Within B3LYP-D4/C-PCM with no outer waters, [VO₂(H₂PO₄)(OH)]- (solvent: water) (tetrahedral, singlet, ligand bound by 1 phosphoryl O, protonated at phosphoryl O ×2; ligand, in any protonation state: phosphate) is found to have a bond length from V to the ligand's phosphoryl O of 1.882 Å, a shortest bond length from V to oxo of 1.618 Å, a longest bond length from V to oxo of 1.627 Å and a V–OH bond length of 1.804 Å.